Simulation summary

CaRhAl in Pnma, No. 62 by r²SCAN => average QTAIM atomic volume of Ca 13.4 Å3, average QTAIM atomic volume of Rh 33.0 Å3, average QTAIM atomic volume of Al 11.6 Å3
MnFeCl4 in C2/m by r²SCAN+U+rVV10 => hydrostatic pressure coefficient of the energy gap -51.4 meV/GPa, calculated band-gap deformation potential dE_g/d ln V 1.11 eV, calculated direct-gap volume deformation potential a_V 0.96 eV, log-log slope of magnetic moment versus volume 0.01, bulk modulus (K) 21.5 GPa
C12H10BrCuN6 in P-1 by r²SCAN+rVV10 => average QTAIM atomic volume of Cu 14.3 Å3, average QTAIM atomic volume of C 9.7 Å3, average QTAIM atomic volume of N 12.8 Å3, average QTAIM atomic volume of H 5.6 Å3, average QTAIM atomic volume of Br 39.0 Å3
ScMg2Au2 in Pmmn, No. 59 by r²SCAN => imaginary part of the dielectric constant due to interband transitions at 0.5 eV 80, imaginary part of the dielectric constant due to interband transitions at 0.75 eV 48, imaginary part of the dielectric constant due to interband transitions at 1 eV 32, imaginary part of the dielectric constant due to interband transitions at 1.25 eV 24, imaginary part of the dielectric constant due to interband transitions at 1.5 eV 19, imaginary part of the dielectric constant due to interband transitions at 2 eV 14